At the r2SCAN level, Rb5NaO2Te [#123] shows a heat of formation of -1.13 eV per atom.